Computed values

K₂MgPuO₆ (Fm3̄m) by r2SCAN => calculated VBM–CBM gap 0.00 eV
WMo₃Si₈ (C222) by r2SCAN => volume 13.3 Å³/atom